| Compound | Space group | System | Method | Remark | Result |
|---|---|---|---|---|---|
| Mg3CdTe4 | P-43m | Be on Cd's site, an ordered alloy | r2SCAN+rVV10 | - | Q_Bader(Be), q = 0 1.56 e |
| pentatitanium trisilicide | P63/mcm, no. 193 | Nb diffusion by exchange with a vacancy, on Ti's site, paired with a vacancy of Ti | optB86b-vdW on r2SCAN geometries | not checked against measurements | solute–vacancy binding energy (positive = attractive) 0.03 eV |
| amorphous Si3N4 surface terminated with 4.3 NH2 and 4.3 NH groups per nm² | - | band of the antisymmetric N-H stretch of weakly hydrogen-bonded NH2 bonded to Si (one mode per cell) at the reacting site after the step N-H* + HfCl4 → N-HfCl3* + HCl, 1.2 nm² cell | DFT-PBEsol | one small patch, and a learned potential made the glass; the product may have lower forms | mean bond length ⟨r⟩ of the stretching bonds 1.023 Å |
| dissociation of adsorbed H2O into adsorbed OH and H on F-precovered Ru(0001) (11.8 F atoms per nm²) | - | 1.02 nm² cell | harmonic transition-state theory on rev-vdW-DF2 | this method missed its lab check on clean surfaces' barriers; the barrier may be too high, as the path starts above the reactants' lowest state | 200 °C forward rate constant, log10(k/s⁻¹) -9.5; 300 °C forward rate constant, log10(k/s⁻¹) -5.6; 400 °C forward rate constant, log10(k/s⁻¹) -2.7; common logarithm of the rate constant of the back reaction in s⁻¹ per site, at 300 °C and unit coverages 7.0; log10 of the reactive sticking coefficient at 300 °C, neglecting site blocking by the layer -9.9 |